## Ga-Zn-O in the amorphous phase (Ga:Zn at. ratio 1:1), Zn atom (bonded to 4 O; 2.22 Å from the defect) at interstitial H (charge -1; as a hydroxyl; nearest metals Zn at 2.2 Å, Zn at 2.4 Å, Ga at 2.5 Å, Ga at 3.0 Å and Ga at 3.0 Å)
DFT-r2SCAN results
remark: such values missed their lab check; a learned potential made the glass; metals trap two of the electrons; includes a lasting rearrangement of the glass
⁶⁷Zn C_Q: 38.0 MHz
quadrupolar asymmetry parameter η$_{Q}$: 0.66

## In-Zn-O in the amorphous phase (In:Zn at. ratio 1:3), Zn atom (bonded to 4 O; 3.99 Å from the defect) at an O vacancy with one H 3.5 Å away (charge -1; as H on metal; the missing O was bonded to 1 In and 3 Zn; the metals nearest to the vacant site are Zn at 1.5 Å, Zn at 2.0 Å, Zn at 2.1 Å, In at 2.1 Å and In at 3.5 Å)
LAK on r2SCAN geometries results
remark: such values missed their lab check; a learned potential made the glass; it may ionize in a larger cell; metals trap two of the electrons, and in HSE06 such forms are almost never as stable as charge +1; the sign means little, as η is near 1
⁶⁷Zn C_Q: 12.3 MHz

## Ga-Zn-O in the amorphous phase (Ga:Zn at. ratio 1:2), Zn atom (bonded to 5 O at 1.96 to 2.42 Å), sample 7, generated by quenching, no defect introduced
LAK on r2SCAN geometries results
remark: such values missed their lab check; a learned potential made the glass
⁶⁷Zn C_Q: -14.3 MHz

## amorphous In-Zn oxide (In:Zn = 1:5), Zn atom (bonded to 4 O; 3.48 Å from the defect) at an O vacancy (charge +2; the missing O was bonded to 1 In and 3 Zn; nearest metals Zn at 2.2 Å, In at 2.3 Å, Zn at 2.3 Å, Zn at 2.5 Å and Zn at 3.3 Å)
DFT-r2SCAN results
remark: such values missed their lab check; a learned potential made the glass; the sign means little, as η is near 1
⁶⁷Zn C_Q: 11.0 MHz
quadrupolar asymmetry parameter η$_{Q}$: 0.95

## Ga-Zn-O in the amorphous phase (Ga:Zn at. ratio 1:5), Zn atom (bonded to 4 O; 3.94 Å from the defect) at an O vacancy holding one H (charge +1; as H on metal; the missing O was bonded to 1 Ga and 3 Zn; nearest metals Zn at 1.7 Å, Zn at 2.1 Å, Zn at 2.2 Å, Ga at 3.0 Å and Zn at 3.4 Å)
LAK on r2SCAN geometries results
remark: such values missed their lab check; a learned potential made the glass
⁶⁷Zn C_Q: 31.5 MHz

## amorphous In-Ga-Zn-O (In:Ga:Zn = 1:3:6), Zn atom (bonded to 4 O; 3.65 Å from the defect) at interstitial H (charge +1; as a hydroxyl; nearest metals Ga at 2.4 Å, Ga at 2.5 Å, Zn at 2.6 Å, Zn at 2.7 Å and Ga at 2.9 Å)
HSE06 on r2SCAN geometries results
remark: such values missed their lab check; a learned potential made the glass
⁶⁷Zn C_Q: 24.1 MHz

## amorphous In-Ga-Zn-O (In:Ga:Zn = 2:1:3), Zn atom (bonded to 4 O; 3.73 Å from the defect) at an O vacancy (charge 0; the missing O was bonded to 1 In and 2 Zn; nearest metals Zn at 1.2 Å, In at 1.8 Å, Zn at 2.5 Å, Zn at 3.3 Å and Zn at 3.3 Å)
HSE06 on r2SCAN geometries results
remark: such values missed their lab check; a learned potential made the glass
⁶⁷Zn C_Q: -23.2 MHz

## In-Zn-O in the amorphous phase (In:Zn at. ratio 2:1), Zn atom (bonded to 5 O at 1.98 to 2.40 Å), sample 4, generated by quenching, no defect introduced
r2SCAN with semicore states results
remark: such values missed their lab check; a learned potential made the glass
⁶⁷Zn C_Q: -18.0 MHz

## In-Zn-O in the amorphous phase (In:Zn at. ratio 1:2), Zn atom (bonded to 5 O; to 4 O without the defect; 3.31 Å from the defect) at interstitial H (charge +1; as a hydroxyl; nearest metals Zn at 2.4 Å, Zn at 2.4 Å, Zn at 2.5 Å, Zn at 2.6 Å and In at 2.6 Å)
DFT-r2SCAN results
remark: such values missed their lab check; a learned potential made the glass
⁶⁷Zn C_Q: -21.2 MHz
quadrupolar asymmetry parameter η$_{Q}$: 0.70

## amorphous In-Ga-Zn-O (In:Ga:Zn = 5:1:6), Zn atom (bonded to 3 O; to 4 O without the defect; 3.77 Å from the defect) at interstitial H (charge -1; as a hydroxyl; nearest metals Zn at 2.3 Å, In at 2.5 Å, Ga at 2.8 Å, In at 3.0 Å and Zn at 3.2 Å)
LAK on r2SCAN geometries results
remark: such values missed their lab check; a learned potential made the glass; it may ionize in a larger cell; metals trap two of the electrons, and in HSE06 such forms are almost never as stable as charge +1; includes a lasting rearrangement of the glass
⁶⁷Zn C_Q: 16.1 MHz